Calculated properties

At the hybrid DFT (HSE06) level, Si on C's site near the interface of SiO2 on 4H-SiC(1-100) (1.9 Å into the 4H-SiC from interface 1, at a site bonded to 4 Si) (remark: one site in one model; one charge is only metastable; this method missed its lab check) shows a vertical charge transition level (charge +2 to +1) above the valence-band maximum of 4H-SiC of 0.01 eV, a Franck-Condon relaxation energy in charge state +1 after the vertical transition from +2 of 0.46 eV and an offset ΔQ of the potential energy minima in the configuration coordinate diagram, +2/+1 of 1.1 amu^½ Å.